| Formula | Case | Functional | Remark | Binding energy of occupied level 7, counted from the highest, with levels of like energy grouped [eV] | Binding energy of occupied level 8, counted from the highest, with levels of like energy grouped [eV] | Binding energy of occupied level 9, counted from the highest, with levels of like energy grouped [eV] | Binding energy of occupied level 10, counted from the highest, with levels of like energy grouped [eV] | Binding energy of occupied level 11, counted from the highest, with levels of like energy grouped [eV] | Binding energy of occupied level 12, counted from the highest, with levels of like energy grouped [eV] |
|---|---|---|---|---|---|---|---|---|---|
| gaseous Si(NMe2) | name: (dimethylamido)silicon | G0W0@ωB97X-D3(BJ)//ωB97X-D3(BJ) | not checked against measurements | 14.3 | 15.7 | 16.0 | 17.0 | 17.2 | 21.0 |
| gaseous Mo(vtms)(CO)5 | name: pentacarbonyl(vinyltrimethylsilane)molybdenum | G0W0@ωB97X-D3(BJ)//ωB97X-D3(BJ) | not checked against measurements | 13.7 | 13.7 | 13.8 | 14.4 | 14.5 | 14.6 |
| gaseous Cr(CO)4(N2) | name: tetracarbonyl(dinitrogen)chromium | G0W0@ωB97X-D3(BJ)//ωB97X-D3(BJ) | not checked against measurements | 16.0 | 16.5 | 17.1 | 18.4 | 19.0 | 20.2 |
| gaseous TaClBr4 | name: tetrabromochlorotantalum | G0W0@ωB97X-D3(BJ)//ωB97X-D3(BJ) | not checked against measurements | 13.1 | 13.2 | 13.6 | 14.4 | 23.9 | 24.5 |
| gaseous Fe(C2Me2)(CO)3 | name: (2-butyne)tricarbonyliron | G0W0@ωB97X-D3(BJ)//ωB97X-D3(BJ) | not checked against measurements | 14.6 | 14.7 | 14.9 | 14.9 | 15.6 | 15.9 |
| gaseous HSO2 | name: hydridodioxosulfur | G0W0@ωB97X-D3(BJ)//ωB97X-D3(BJ) | not checked against measurements | 16.4 | 16.8 | 17.0 | 17.7 | 18.3 | 21.9 |
| gaseous IO2 | name: iodine dioxide | G0W0@ωB97X-D3(BJ)//ωB97X-D3(BJ) | not checked against measurements | 14.9 | 14.9 | 15.1 | 21.2 | 22.0 | 29.0 |
| gaseous TaCl5(PH3) | name: pentachloro(phosphine)tantalum | G0W0@ωB97X-D3(BJ)//ωB97X-D3(BJ) | not checked against measurements | 14.0 | 14.8 | 15.5 | 22.5 | 24.6 | 25.4 |